DFT results

* cubic MgNbRuAl [F-43m, cubic], (110) surface, 8.8 Å film: WC electron work function 3.83 eV
* Au4InGa2 [R-3m], (10-11) surface, 7.3 Å film: DFT-HSE06 electron work function 4.55 eV
* tetragonal La3Zn2Al [P4/mmm, tetragonal], (110) surface, 13.0 Å film: DFT-PBEsol electron work function 3.10 eV
* tetragonal PdSn4 [P4/nbm, tetragonal], (101) surface, 8.5 Å film: HISS electron work function 4.32 eV
* tetragonal Sc4SbTe3 [I4/mmm, tetragonal], (100) surface, 14.5 Å film: DFT-PBEsol electron work function 3.50 eV
* hexagonal Au3Ag2In [P-6m2, hexagonal], (11-20) surface, 8.9 Å film: HSE12s electron work function 4.34 eV
* monoclinic V9Mo2 [C2/m, monoclinic], (110) surface, 7.9 Å film: rev-vdW-DF2 electron work function 4.35 eV
* monoclinic NbTi2Sn2S10 [C2/m, monoclinic], nanosheet, 1 layer: r²SCAN+SOC electron work function 5.89 eV